{"formula": "Ir (fcc) sigma-3 (112)[11̄0] symmetric tilt grain boundary containing P", "case": "solute coverage of one atom per 0.72 nm²", "xc": "r²SCAN", "remark": "not checked against measurements", "free-surface segregation energy from a substitutional site in bulk Ir (negative if bound) (solute at its most stable site on either fracture surface) [eV]": -3.95}
{"formula": "Sb on Ge's site in free-standing monolayer GeSe (puckered)", "xc": "rev-vdW-DF2", "remark": "a lower bound, as the guest's own compounds aren't counted; not checked against measurements", "formation energy when neutral (Ge-rich, with Sb from solid Sb) [eV]": 0.95, "formation energy when neutral (Se-rich, with Sb from solid Sb) [eV]": 0.66}
{"formula": "an O vacancy near the interface of Al2O3 on Ge(001)", "case": "1.4 Å into the amorphous Al2O3 from interface 1, the upper (001) face of Ge against Al2O3, at a site bonded to 1 Al + 1 Ge", "xc": "HSE06", "remark": "one site in one model; the carrier is trapped on other atoms nearby", "net spin moment (charge state +1) [μB]": 1, "shortest distance across the vacancy, Ge-Al (charge state +1) [Å]": 3.09, "largest Hirshfeld spin of one atom, on Ge (charge state +1) [μB]": 0.25}
{"formula": "Cu(111) (clean surface)", "case": "reaction AlMe3 → C3H8Al* + H* (by C-H scission; AlMe3 = trimethylaluminium) at a full inhibitor layer of butanethiol (bound by BuSH → C4H9S* + ½ H2; 6.1 per nm²), less one molecule per cell,, lateral cell area: 1.48 nm²", "xc": "rev-vdW-DF2//r²SCAN+rVV10", "remark": "not checked against measurements; an unconfirmed saddle", "transition-state energy (relative to the separated reactants) [eV]": 0.87, "activation barrier (from the adsorbed state) [eV]": 1.19, "shift of the transition-state energy by the inhibitor (inhibited less uninhibited surface, each at its best site) [eV]": 0.54}
{"formula": "gas-phase ion-pair formation e⁻ + MoMeCl → MoMe⁺ + Cl⁻ + e⁻", "xc": "ωB97M-V//ωB97X-D3(BJ)", "remark": "not checked against measurements", "thermochemical threshold energy at 0 K [eV]": 7.67}
{"formula": "SiO₂ on fully relaxed (001) Si₀.₇₅Ge₀.₂₅", "case": "Si atom (bonded to 1 O at 1.67 Å, 2 Si at 2.36 to 2.37 Å and 1 Ge at 2.40 Å; 1.0 Å into the Si0.75Ge0.25 from the interface) in a stack", "xc": "r²SCAN ΔSCF on HSE06 geometries", "remark": "atoms' shifts narrowly missed their lab check; one small model of the interface; the alloy is an ordered stand-in; the frozen core made Si's shifts 12% too large in test molecules", "core-level Si 2p binding-energy shift (relative to the mean line inside the Si0.75Ge0.25) [eV]": 0.94}
{"formula": "gaseous VBr3", "case": "name: vanadium tribromide", "xc": "B2GP-PLYP-D3(BJ)//ωB97X-D3(BJ)", "remark": "not checked against measurements", "anion vertical detachment energy [eV]": 3.56}
{"formula": "zinc-blende indium arsenide", "case": "Pd on the In site (PdIn), chemical potentials referenced to the elemental phases", "xc": "r²SCAN+rVV10 with HSE06 band edges", "remark": "a lower state may be missing; not checked against measurements", "formation energy with Fermi level in mid gap [eV]": 2.04, "most stable charge with Fermi level in mid gap [e]": 0.00}